DFT (r2SCAN) gives the 10 O atoms (those within 4 Å of the defect) at interstitial H (charge -1; as H on metal; nearest metals In at 1.8 Å, Zn at 2.0 Å, Zn at 2.4 Å, Zn at 2.5 Å and In at 3.2 Å) in a-InGaZnO4 at a low density of 5.24 g/cm³ (remark: not checked against measurements; a learned potential made the glass; usually not the lowest form at this charge; without the cell's charged background, about 0.2 eV higher per unit of positive charge) an average O 1s XPS binding-energy shift (initial-state approximation, referenced to the same atoms without the defect) of -0.27 eV.